| crystal | space group | system | experimental value | theory | remark | result |
|---|---|---|---|---|---|---|
| Zn₂SeTe | P-4m2, No. 115 | v_Se×, 32-atom simulation cell | undoped ZnSe0.5Te0.5 (alloy, F-43m): band gap = 2.12 eV | HSE06@PBE | - | calculated largest energy gap near the Fermi level 2.301 eV; calculated energy separation between the highest filled and lowest empty states 2.301 eV |
| BaPtSi | P2₁3, No. 198 | Au_Pt, site fraction 1/8 | - | DFT (PBE) | - | a-axis lattice constant 6.722 Å; mean dopant-site bond length (CN = 3) 2.502 Å; lattice volume change on a per-atom basis 0.691 % |
| GaAlN₂ | Pmc2₁, No. 26 | Hᵢ×, pure-element reservoirs, 32-atom supercell | - | PBE+D3(BJ) | doubtful: it includes the strain energy of another functional's geometry | energy of formation 2.75 eV |
| RhCoPtAl3 | Immm | - | - | PET-OMat-S (machine-learned potential) | - | E_form -0.86 eV per atom |